| Formula | System | Theory | Remark | Dissociation energy D_0 [eV] |
|---|---|---|---|---|
| the gas-phase dissociation CF3CH2⁺ (rearranged) → CF3CH⁺ (rearranged) + H | parent molecule: 2,2,2-trifluoroethyl radical | ωB97M-V//ωB97X-D3(BJ) | not checked against measurements | 3.43 |